Computed values

Compound & Symmetry & Theory & Result \\
\hline
Ta5Mn4Fe & P4/mmm & r2SCAN meta-GGA & magnetisation 0.063 T; spin polarisation at Fermi level 50 % \\
FePd$_{8}$Pt$_{2}$ & No. 12 & r2SCAN meta-GGA & magnetisation 0.48 T; spin polarisation at Fermi level -47 % \\
CaY$_{2}$Ni$_{9}$ & No. 166 & r2SCAN meta-GGA & magnetisation 0.16 T; spin polarisation at Fermi level -36 % \\
Ti$_{2}$Mn$_{5}$FeB$_{2}$ & No. 127 & r2SCAN meta-GGA & magnetisation 1.33 T; spin polarisation at Fermi level -29 % \\
SrMg$_{30}$FeO$_{32}$ & No. 123 & r²SCAN+U & magnetisation 0.076 T \\
U$_{3}$HfZr$_{2}$N$_{6}$ & No. 12 & r2SCAN meta-GGA & magnetisation 0.47 T; spin polarisation at Fermi level 8 % \\
K$_{4}$La$_{3}$PuO$_{8}$ & No. 166 & r2SCAN meta-GGA & magnetisation 0.20 T \\
Na$_{2}$Cu$_{2}$CrS$_{4}$ & No. 8 & r2SCAN meta-GGA & magnetisation 0.18 T; spin polarisation at Fermi level 68 % \\